Calculations on orthorhombic La$_4$RuN$_5$ (Immm) with r²SCAN+rVV10 yield a B$_0$ of 147 GPa.

Calculations on orthorhombic MgHf$_2$N$_3$ (Pnma) with r2SCAN meta-GGA yield a B$_0$ of 243 GPa.

Calculations on Cs3Ge (P1) with r2SCAN meta-GGA yield a B$_0$ of 3 GPa.

With r²SCAN+U, we obtain for rhombohedral Ag$_7$Mg$_3$Co$_7$Pt$_3$Au$_6$O$_{26}$ (R3) a B$_0$ of 171 GPa.

Calculations on orthorhombic CuPt$_2$AuO$_6$ (Cmmm) with r²SCAN+U yield a B$_0$ of 178 GPa.

Calculations on trigonal Be$_{10}$O$_7$N$_2$ (P3m1) with r2SCAN meta-GGA yield a B$_0$ of 222 GPa.

Calculations on monoclinic Li$_3$Mn$_5$Ni$_5$Ge$_5$ (C2) with r2SCAN meta-GGA yield a B$_0$ of 110 GPa.

With r²SCAN+rVV10, we obtain for triclinic ordered As$_2$Te$_{1.5}$S$_{1.5}$ (P1) a B$_0$ of 19 GPa.